r2SCAN gives monoclinic Co3NiPtCu (C2, monoclinic) a density of 11.59 g/cm3, a cohesive energy of 4.72 eV atom⁻¹ and a N(E_F) of 0.816 per eV per atom.
HSE06 predicts that monoclinic ZnCr2F6 (P21/c, monoclinic) has a theoretical E_g (direct) of 3.36 eV.